DFT (r2SCAN) gives monoclinic Zr2Pd4Au3 in C2/m a modulus of elasticity in shear of 58.5 GPa, a Young's modulus of 158 GPa, a Poisson coefficient of 0.35, a calculated density of 13.1 g/cc, an incompressibility K of 172 GPa and a universal elastic anisotropy index of 0.69. DFT (r2SCAN) gives rhombohedral barium zirconium borate in R-3 a modulus of elasticity in shear of 41.0 GPa, a Young's modulus of 108 GPa, a Poisson coefficient of 0.32, a calculated density of 4.37 g/cc, an incompressibility K of 84.3 GPa and a universal elastic anisotropy index of 3.4. DFT (r2SCAN) predicts that CuAu-ordered Ga0.5Al0.5As in P-4m2 has a modulus of elasticity in shear of 46.2 GPa, a Young's modulus of 115 GPa, a Poisson coefficient of 0.24, a calculated density of 4.48 g/cc, an incompressibility K of 74.2 GPa and a universal elastic anisotropy index of 0.47. DFT (r2SCAN) gives orthorhombic Y3IrAg2 in Cmmm a modulus of elasticity in shear of 32.4 GPa, a Young's modulus of 86.5 GPa, a Poisson coefficient of 0.33, a calculated density of 8.33 g/cc, an incompressibility K of 87.1 GPa and a universal elastic anisotropy index of 0.11. r2SCAN+U gives triclinic SrCo(CO3)2 in P-1 a modulus of elasticity in shear of 33.1 GPa, a Young's modulus of 88.9 GPa, a Poisson coefficient of 0.34, a calculated density of 3.81 g/cc, an incompressibility K of 88.5 GPa and a universal elastic anisotropy index of 2.7. r2SCAN+rVV10 gives monoclinic C7H18N2O6 in P21 a modulus of elasticity in shear of 5.2 GPa, a Young's modulus of 14.3 GPa, a Poisson coefficient of 0.38, a calculated density of 1.39 g/cc, an incompressibility K of 18.2 GPa and a universal elastic anisotropy index of 2.8. DFT (r2SCAN) predicts that tetragonal CoNi9Rh2 in P4/mmm has a modulus of elasticity in shear of 102 GPa, a Young's modulus of 266 GPa, a Poisson coefficient of 0.30, a calculated density of 9.76 g/cc, an incompressibility K of 221 GPa and a universal elastic anisotropy index of 0.74. DFT (r2SCAN) gives tetragonal ordered Hf0.5Ti0.5Al in P4/mmm a modulus of elasticity in shear of 72.9 GPa, a Young's modulus of 180 GPa, a Poisson coefficient of 0.24, a calculated density of 6.68 g/cc, an incompressibility K of 114 GPa and a universal elastic anisotropy index of 1.0. r2SCAN+rVV10 predicts that rhombohedral As2Te2Se in R-3m has a modulus of elasticity in shear of 23.1 GPa, a Young's modulus of 57.0 GPa, a Poisson coefficient of 0.23, a calculated density of 6.03 g/cc, an incompressibility K of 31.0 GPa and a universal elastic anisotropy index of 2.4. r2SCAN+rVV10 gives monoclinic BaSn5Te6 in C2/m a modulus of elasticity in shear of 19.8 GPa, a Young's modulus of 51.2 GPa, a Poisson coefficient of 0.29, a calculated density of 6.13 g/cc, an incompressibility K of 40.9 GPa and a universal elastic anisotropy index of 7.1. DFT (r2SCAN) predicts that orthorhombic TaNbRhPt in Pmmm has a modulus of elasticity in shear of 107 GPa, a Young's modulus of 281 GPa, a Poisson coefficient of 0.32, a calculated density of 15 g/cc, an incompressibility K of 253 GPa and a universal elastic anisotropy index of 1.6. DFT (r2SCAN) gives tetragonal LaY2MgN in P4/mmm a modulus of elasticity in shear of 45.2 GPa, a Young's modulus of 111 GPa, a Poisson coefficient of 0.23, a calculated density of 4.76 g/cc, an incompressibility K of 68.3 GPa and a universal elastic anisotropy index of 0.15.